DFT results

Q: What does HISS give for tetragonal Cd5SSe3Te [#107]?
A: The atomic volume is 23.5 Å³/atom.

Q: What does r2SCAN+D3(BJ) give for rhombohedral Mg2Zn3SSe4 [#160]?
A: The atomic volume is 23.0 Å³/atom.

Q: What does rMS-RPBEl give for hexagonal YHfN [#187]?
A: The atomic volume is 17.6 Å³/atom.

Q: What does r2SCAN meta-GGA give for monoclinic Sr2Hg4AlInSi2 [#5]?
A: The electronic DOS in a window of about ±0.2 eV centered on the Fermi energy is 0.229 states/eV per atom.

Task: estimate the DFT (PBEsol) result for wurtzite ZnSe (+1% uniaxial strain along [11-20], other dimensions held) (remark: doubtful).
Answer: static εr 10.1
As measured, unstrained ZnSe (F-43m) has a static permittivity of 9.2 (300 K).

Q: What does HISS+SOC give for orthorhombic In3SbTe2 [#71] (at 1.5 GPa)?
A: The computed energy gap is 0.00 eV.

Q: What does PET-MAD-S 1.6 (machine-learned potential) give for Zn2HgSe2Te [Cm] (+1.5% shear strain between [100] and [010])?
A: The strain energy is 0.451 meV/atom and the tangential stress is 0.341 GPa.

Q: What does LDA+SOC give for orthorhombic LaAuS2 [#58] (remark: doubtful: it includes the strain energy of another functional's geometry)?
A: The formation energy per atom is -1.41 eV atom⁻¹.

Q: What does r2SCANh give for rhombohedral CsNa2BiBr6 [#146] (-2.4% biaxial strain in the (0001) plane)?
A: The computed min. direct gap is 4.535 eV.

Q: What does HSE06 hybrid DFT give for tetragonal AlGaSe5 [#82]?
A: The formation energy per atom is -0.54 eV atom⁻¹.

Task: estimate the mBJ result for orthorhombic SrB2Se4 [#66].
Answer: average electron effective mass 0.56 m_0

Q: What does PET-MAD-S 1.6 (machine-learned potential) give for orthorhombic ZnGeN2?
A: The formation energy per atom is -0.38 eV atom⁻¹.

Task: estimate the r2SCAN+D3(BJ) result for tetragonal Ba3SiS5 [#140] (remark: without LO-TO splitting).
Answer: ω_max(Γ) 548 cm-1

Q: What does DD-RSH-CAM give for orthorhombic KNbO3 (-1.2% biaxial strain in the (001) plane)?
A: The computed energy gap is 4.47 eV.

Q: What does DFT (PBEsol) give for monoclinic Zn4SSe3 [#8]?
A: The lowest optical-branch frequency at the BZ center (negative for an imaginary mode) is 55.22 cm-1, the average ε∞ is 7.089 and the n∞ (orientational average) is 2.663.

Q: What does r2SCAN meta-GGA give for trigonal Mg3Cu2 [#164] (on the lattice of Mg3Zn2)?
A: The intrinsic resistivity at 300 K is 9.3 μΩ·cm.

Task: estimate the r2SCAN meta-GGA result for hexagonal Mo4SnPN2 [#187] (on the lattice of Ti4SnPN2).
Answer: nearest-neighbor distance averaged over all atoms 2.243 Å and average distance from the Mo site to its 3 nearest neighbors 2.115 Å

Q: What does WC give for hexagonal Mn2Ge [#194] (-0.5% biaxial strain in the (0001) plane)?
A: The magnetization M is 1.74 Bohr magnetons per atom.

Q: What does r2SCAN meta-GGA give for tetragonal Nb5Ru [#123]?
A: The atomic volume is 17.2 Å³/atom.

Q: What does LAK give for orthorhombic SrCaCdAsP [#36]?
A: The computed energy gap is 1.47 eV.

Task: estimate the DFT (PBEsol) result for trigonal Ag2RhO2F [#164] (remark: without LO-TO splitting).
Answer: ω_max(Γ) 486 cm-1

Task: estimate the MACE-MPA-0+D3(BJ) (machine-learned potential) result for cubic CSe2 [#205].
Answer: atomic volume 29.4 Å³/atom

Q: What does DFT (PBEsol) give for BaBi2O6 [P-31m]?
A: The bulk modulus B is 75 GPa.

Task: estimate the r2SCAN meta-GGA result for monoclinic Li2BaI4 [#12] (remark: doubtful: two programs disagree under PBEsol).
Answer: atomic volume 42.6 Å³/atom